bare Ru(0001), surface Ru atom (bonded to H and 9 Ru, and to S of the adsorbate; 0.1 Å above the adsorbate-free surface's top heavy atom) beside reacted BuSH (split into C4H9S (on Ru) and H (on Ru)), coverage 0.99 per nm² by RPBE ΔSCF on r²SCAN+rVV10 geometries (remark: its lab check passed, but had no case like this; other products may be lower) → Ru 3d5/2 XPS peak position on a Fermi-referenced binding-energy scale calibrated with one measured line 279.79 eV, Ru 3d5/2 core-level shift with respect to the substrate line -0.21 eV